formula & space group & functional & result \\
\hline
TiTa$_{2}$Pt & #40 & r2SCAN & minimum Ti–Ta interatomic distance 2.54 angstrom; shortest Ta–Ta distance 2.57 angstrom; minimum Ti–Pt interatomic distance 2.83 angstrom \\
Ba$_{2}$PdAuAl$_{4}$ & #38 & r2SCAN & N(E$_{F}$) 0.49 per eV per atom \\
Ca$_{2}$Pd$_{4}$GeSb$_{3}$ & #115 & r2SCAN & Pd 4d PDOS per atom integrated over occupied states 9.4; DOS-weighted average of E − E$_{F}$ over occupied Pd 4d states -3.42 eV; Ge 4s PDOS per atom integrated over occupied states 1.7; DOS-weighted average of E − E$_{F}$ over occupied Ge 4s states -8.15 eV; Ge 4p PDOS per atom integrated over occupied states 2.9; DOS-weighted average of E − E$_{F}$ over occupied Ge 4p states -3.17 eV \\
La6CrGe2Se14 & P1 & r2SCAN+rVV10 & energy separation between the spin-up and spin-down valence band maxima 1.09 eV; opposite-spin conduction band edge above the CBM 0.07 eV \\